First-principles data

K$_6$SI$_2$Cl$_2$ (No. 12) / r2SCAN+rVV10 / cell volume per atom: 39.9 Å^3/atom
Ni$_3$TiHf$_2$ (No. 59) / DFT-r2SCAN / N(E$_F$) with SOC: 0.63 per eV per atom / E$_{coh}$ with spin-orbit coupling: 5.52 eV atom⁻¹
NbK$_3$Te$_4$ (No. 217) / r2SCAN+rVV10 / Bader partial charge averaged over K sites: 0.80 e / Bader partial charge averaged over Nb sites: 1.38 e / Bader partial charge averaged over Te sites: -0.95 e
Ta$_6$TeSe$_2$ (No. 12) / r2SCAN+rVV10 / mean Bader atomic volume of tantalum: 16.7 Å³ / mean Bader atomic volume of tellurium: 30.5 Å³ / mean Bader atomic volume of selenium: 24.9 Å³